RbCaOsO4 in P4/nmm / r2SCAN / volume per atom 14.2 Å³ per atom
RbPdF6 in R-3 / r2SCAN / volume per atom 15.2 Å³ per atom
Cs2AuN3 in P4/mmm / r2SCAN / volume per atom 28.3 Å³ per atom
Au2IBr in C2/m / r²SCAN+D4 / volume per atom 31.2 Å³ per atom
RbCuF4 in I4/mcm / r2SCAN / volume per atom 17.1 Å³ per atom
Cu2ZnI4 in P-42m / r²SCAN+rVV10 / volume per atom 30.2 Å³ per atom
Zr4Ru5Rh2As6 in I4/mmm / PBE / volume per atom 16.1 Å³ per atom
LaCuPb in P63/mmc / r2SCAN / volume per atom 25.9 Å³ per atom
Sr7Ca5Cd4 in P4mm / r2SCAN / volume per atom 40.5 Å³ per atom
Sr2FeO4 in Cmce / r²SCAN+U / volume per atom 13.2 Å³ per atom
Li4Co3CrO8 in P-3m1 / r²SCAN+U / volume per atom 8.2 Å³ per atom
Tl2SnTe2 in Cm, no spin / r²SCAN+rVV10 / volume per atom 33.1 Å³ per atom
Tc2MnSn in Fm-3m / r2SCAN / volume per atom 15.4 Å³ per atom
LiV2F6 in P-31c / r²SCAN+rVV10 / volume per atom 10.7 Å³ per atom
Tl3Fe3V2O11 in P1 / r2SCAN / volume per atom 15.8 Å³ per atom
Cs2AgAsCl6 in P4mm / r²SCAN+rVV10 / volume per atom 28.2 Å³ per atom
Rb2CdI4 in P21/m / r²SCAN+rVV10 / volume per atom 44.6 Å³ per atom
Ti4Be3Si3 in Pmmm / r2SCAN / volume per atom 13.0 Å³ per atom
CdZnV4O8 in I-4 / r²SCAN+U / volume per atom 11.2 Å³ per atom
SrCa2Tl in I-4 / r²SCAN+rVV10 / volume per atom 37.5 Å³ per atom
Sc2IrO6 in P312 / r2SCAN / volume per atom 11.6 Å³ per atom
SrGa2N2 in P63/mmc / r2SCAN / volume per atom 14.3 Å³ per atom
Fe3ZnN in R-3m / r2SCAN / volume per atom 11.1 Å³ per atom
ScIn2Sn in I4/mmm, no spin / r2SCAN / volume per atom 23.0 Å³ per atom